We ran r2SCAN+rVV10 on Ruddlesden-Popper dibarium stannate (partner: Ag(111)) and found that its work of adhesion to Ag(111) by r2SCAN+rVV10 is 0.60 J/m², its wetting ratio with Ag(111) by r2SCAN+rVV10 is 0.26 and its energy of the interface with Ag(111) by r2SCAN+rVV10 is 1.28 J/m².